Compound  System  Functional  Remark  Result
amorphous In-Ga-Zn oxide (In:Ga:Zn = 2:3:1)  O atom (bonded to 1 In, 1 Ga and 2 Zn at 1.90 to 2.11 Å), defect-free, quenched sample 4  HSE06 on r2SCAN geometries  such values missed their lab check; a learned potential made the glass  ¹⁷O quadrupolar coupling constant C_Q -2.19 MHz
amorphous In-Ga-Zn-O (In:Ga:Zn = 3:1:1)  O atom (bonded to 2 In and 1 Zn; 2.91 Å from the defect) at an O vacancy (charge 0; the missing O was bonded to 3 In; nearest metals In at 1.7 Å, In at 1.9 Å, In at 2.0 Å, In at 3.6 Å and Zn at 3.7 Å)  HSE06 on r2SCAN geometries  such values missed their lab check; a learned potential made the glass  ¹⁷O quadrupolar coupling constant C_Q -5.32 MHz
amorphous In-Ga-Zn-O (In:Ga:Zn = 5:1:6)  O atom (bonded to 1 Ga and 2 Zn; 3.37 Å from the defect) at an O vacancy (charge +2; the missing O was bonded to 1 In and 3 Zn; nearest metals Zn at 2.2 Å, In at 2.3 Å, Zn at 2.3 Å, Zn at 2.9 Å and Zn at 3.7 Å)  HSE06 on r2SCAN geometries  such values missed their lab check; a learned potential made the glass; includes a lasting rearrangement of the glass  ¹⁷O quadrupolar coupling constant C_Q 5.17 MHz
amorphous In-Zn mixed oxide with a molar In-to-Zn ratio of 5:1  O atom (bonded to 4 In at 2.13 to 2.26 Å), defect-free, quenched sample 3  r²SCAN  such values missed their lab check; a learned potential made the glass  ¹⁷O quadrupolar coupling constant C_Q 2.54 MHz; asymmetry parameter of the nuclear quadrupole interaction 0.41
amorphous Ga-Zn mixed oxide with a molar Ga-to-Zn ratio of 1:2  O atom (bonded to 2 Ga and 1 Zn; 2.80 Å from the defect) at interstitial H (charge -1; as H on metal; nearest metals Ga at 1.6 Å, Zn at 2.9 Å, Zn at 3.1 Å, Ga at 3.2 Å and Zn at 3.4 Å)  r²SCAN  such values missed their lab check; a learned potential made the glass; usually not the lowest form at this charge  ¹⁷O quadrupolar coupling constant C_Q 4.77 MHz; asymmetry parameter of the nuclear quadrupole interaction 0.20
amorphous In-Ga-Zn-O (In:Ga:Zn = 1:4:1)  O atom (bonded to 3 Ga at 1.83 to 1.97 Å) (the lower in coupling of 2 such), defect-free, quenched sample 7  HSE06 on r2SCAN geometries  such values missed their lab check; a learned potential made the glass  ¹⁷O quadrupolar coupling constant C_Q 3.81 MHz
amorphous Ga-Zn oxide (Ga:Zn = 2:1)  O atom (bonded to 2 Ga and 2 Zn; 2.91 Å from the defect) (the lower in coupling of 2 such) at an O vacancy holding one H (charge +1; as H on metal; the missing O was bonded to 3 Ga; nearest metals Ga at 1.6 Å, Ga at 2.7 Å, Ga at 3.2 Å, Ga at 3.4 Å and Zn at 3.4 Å)  r²SCAN  such values missed their lab check; a learned potential made the glass  ¹⁷O quadrupolar coupling constant C_Q -3.96 MHz; asymmetry parameter of the nuclear quadrupole interaction 0.86
low-density amorphous InGaZnO$_{4}$ (4.75 g/cm³)  O atom (bonded to 2 In and 1 Ga; 3.50 Å from the defect) at an O vacancy with one H 4.3 Å away (charge +1; as H on metal; the missing O was bonded to 2 In and 1 Ga; the metals nearest to the vacant site are Ga at 1.9 Å, In at 2.4 Å, In at 2.9 Å, Zn at 3.3 Å and Zn at 4.0 Å)  r²SCAN  such values missed their lab check; a learned potential made the glass  ¹⁷O quadrupolar coupling constant C_Q 5.03 MHz; asymmetry parameter of the nuclear quadrupole interaction 0.48
amorphous In-Zn mixed oxide with a molar In-to-Zn ratio of 1:5  O atom (bonded to 4 Zn at 1.95 to 2.07 Å), defect-free, quenched sample 6  r²SCAN  such values missed their lab check; a learned potential made the glass  ¹⁷O quadrupolar coupling constant C_Q -4.28 MHz; asymmetry parameter of the nuclear quadrupole interaction 0.29
amorphous In-Ga-Zn-O (In:Ga:Zn = 2:1:3)  O atom (bonded to 2 In, 1 Ga and 1 Zn; 3.47 Å from the defect) at interstitial H (charge -1; as H on metal; nearest metals Zn at 1.6 Å, Zn at 1.7 Å, Zn at 2.8 Å, Zn at 2.8 Å and Ga at 3.0 Å)  LAK on r2SCAN geometries  such values missed their lab check; a learned potential made the glass; usually not the lowest form at this charge; the sign means little, as η is near 1  ¹⁷O quadrupolar coupling constant C_Q -1.31 MHz
amorphous In-Ga mixed oxide with a molar In-to-Ga ratio of 3:1  O atom (bonded to 4 In; 3.90 Å from the defect) at an O vacancy (charge +2; the missing O was bonded to 4 In; nearest metals In at 2.5 Å, In at 2.6 Å, In at 2.7 Å, In at 2.8 Å and Ga at 2.9 Å)  LAK on r2SCAN geometries  such values missed their lab check; a learned potential made the glass  ¹⁷O quadrupolar coupling constant C_Q 2.46 MHz
amorphous In-Ga oxide (In:Ga = 2:1)  O atom (bonded to 3 Ga; 2.42 Å from the defect) at interstitial H (charge +1; as a hydroxyl; nearest metals Ga at 2.4 Å, In at 2.6 Å, Ga at 2.7 Å, In at 2.7 Å and Ga at 2.8 Å)  LAK on r2SCAN geometries  such values missed their lab check; a learned potential made the glass  ¹⁷O quadrupolar coupling constant C_Q 4.92 MHz
amorphous Ga-Zn mixed oxide with a molar Ga-to-Zn ratio of 1:5  O atom (bonded to 1 Ga and 2 Zn; 1.83 Å from the defect) at interstitial H (charge +1; as a hydroxyl; nearest metals Zn at 2.4 Å, Ga at 2.5 Å, Zn at 2.6 Å, Ga at 2.6 Å and Zn at 2.8 Å)  LAK on r2SCAN geometries  such values missed their lab check; a learned potential made the glass  ¹⁷O quadrupolar coupling constant C_Q 3.38 MHz
amorphous In-Ga mixed oxide with a molar In-to-Ga ratio of 1:1  O atom (bonded to 1 In and 2 Ga; 2.57 Å from the defect) at an O vacancy holding one H (charge -1; as H on metal; the missing O was bonded to 2 In and 2 Ga; nearest metals Ga at 1.9 Å, In at 2.1 Å, In at 2.2 Å, Ga at 2.3 Å and Ga at 3.6 Å)  HSE06 on r2SCAN geometries  such values missed their lab check; a learned potential made the glass; metals trap two of the electrons, and in HSE06 such forms are almost never as stable as charge +1  ¹⁷O quadrupolar coupling constant C_Q 6.32 MHz
amorphous In-Zn oxide (In:Zn = 1:1)  O atom (bonded to 3 In at 2.09 to 2.17 Å), defect-free, quenched sample 5  r²SCAN  such values missed their lab check; a learned potential made the glass  ¹⁷O quadrupolar coupling constant C_Q -3.68 MHz; asymmetry parameter of the nuclear quadrupole interaction 0.68
amorphous In-Ga-Zn oxide (In:Ga:Zn = 3:2:1)  O atom (bonded to 2 In and 1 Ga; to 3 In and 1 Ga without the defect; 3.31 Å from the defect) at an O vacancy with one H 2.8 Å away (charge -1; as H on metal; the missing O was bonded to 4 In; the metals nearest to the vacant site are In at 1.7 Å, In at 2.0 Å, In at 2.2 Å, In at 2.4 Å and Ga at 3.4 Å)  r²SCAN  such values missed their lab check; a learned potential made the glass; it may ionize in a larger cell; metals trap two of the electrons, and in HSE06 such forms are almost never as stable as charge +1; the sign means little, as η is near 1  ¹⁷O quadrupolar coupling constant C_Q 2.88 MHz; asymmetry parameter of the nuclear quadrupole interaction 0.95
amorphous In-Ga mixed oxide with a molar In-to-Ga ratio of 1:5  O atom (bonded to 1 In and 2 Ga; to 1 In and 3 Ga without the defect; 3.24 Å from the defect) at an O vacancy holding two H (charge 0; as two H on metals; the missing O was bonded to 3 Ga; nearest metals Ga at 2.0 Å, Ga at 2.1 Å, Ga at 2.5 Å, Ga at 3.4 Å and In at 3.5 Å)  r²SCAN  such values missed their lab check; a learned potential made the glass  ¹⁷O quadrupolar coupling constant C_Q 4.07 MHz; asymmetry parameter of the nuclear quadrupole interaction 0.74
amorphous In-Zn mixed oxide with a molar In-to-Zn ratio of 2:1  O atom (bonded to 1 In and 3 Zn at 2.00 to 2.09 Å), defect-free, quenched sample 7  r²SCAN  such values missed their lab check; a learned potential made the glass  ¹⁷O quadrupolar coupling constant C_Q 4.19 MHz; asymmetry parameter of the nuclear quadrupole interaction 0.67
amorphous In-Ga-Zn-O (In:Ga:Zn = 1:2:1)  O atom (bonded to 2 In, 1 Ga and 1 Zn at 1.94 to 2.30 Å), defect-free, quenched sample 8  HSE06 on r2SCAN geometries  such values missed their lab check; a learned potential made the glass  ¹⁷O quadrupolar coupling constant C_Q -1.95 MHz
amorphous In-Ga mixed oxide with a molar In-to-Ga ratio of 1:2  O atom (bonded to 1 In and 2 Ga; to 2 In and 2 Ga without the defect; 3.73 Å from the defect) at an O vacancy (charge +2; the missing O was bonded to 3 In and 1 Ga; nearest metals In at 2.3 Å, In at 2.3 Å, Ga at 2.5 Å, In at 2.9 Å and Ga at 3.6 Å)  HSE06 on r2SCAN geometries  such values missed their lab check; a learned potential made the glass; includes a lasting rearrangement of the glass  ¹⁷O quadrupolar coupling constant C_Q 6.04 MHz
amorphous Ga-Zn mixed oxide with a molar Ga-to-Zn ratio of 1:1  O atom (bonded to 2 Ga and 1 Zn; 3.68 Å from the defect) at an O vacancy (charge 0; the missing O was bonded to 2 Ga and 1 Zn; nearest metals Ga at 1.7 Å, Zn at 1.9 Å, Ga at 2.9 Å, Ga at 3.0 Å and Ga at 3.6 Å)  LAK on r2SCAN geometries  such values missed their lab check; a learned potential made the glass; includes a lasting rearrangement of the glass  ¹⁷O quadrupolar coupling constant C_Q 5.49 MHz
amorphous In-Zn mixed oxide with a molar In-to-Zn ratio of 1:3  O atom (bonded to 1 In and 3 Zn; 3.34 Å from the defect) at an O vacancy with one H 2.1 Å away (charge -1; as H on metal; the missing O was bonded to 2 In and 2 Zn; the metals nearest to the vacant site are Zn at 1.7 Å, In at 2.0 Å, Zn at 2.3 Å, In at 2.6 Å and Zn at 2.6 Å)  r²SCAN  such values missed their lab check; a learned potential made the glass; it may ionize in a larger cell; metals trap two of the electrons, and in HSE06 such forms are almost never as stable as charge +1  ¹⁷O quadrupolar coupling constant C_Q 2.54 MHz; asymmetry parameter of the nuclear quadrupole interaction 0.74
amorphous form of In$_{2}$O$_{3}$  O atom (bonded to 4 In; 2.63 Å from the defect) at an O vacancy holding one H (charge +1; as H on metal; the missing O was bonded to 4 In; nearest metals In at 2.3 Å, In at 2.4 Å, In at 2.5 Å, In at 2.6 Å and In at 3.5 Å)  HSE06 on r2SCAN geometries  such values missed their lab check; a learned potential made the glass  ¹⁷O quadrupolar coupling constant C_Q -1.70 MHz
amorphous In-Ga-Zn-O (In:Ga:Zn = 4:1:1)  O atom (bonded to 4 In; 2.88 Å from the defect) at an O vacancy holding two H (charge 0; as two H on metals; the missing O was bonded to 4 In; nearest metals In at 2.1 Å, In at 2.2 Å, In at 2.3 Å, In at 2.4 Å and Ga at 3.2 Å)  r²SCAN  such values missed their lab check; a learned potential made the glass  ¹⁷O quadrupolar coupling constant C_Q -2.43 MHz; asymmetry parameter of the nuclear quadrupole interaction 0.78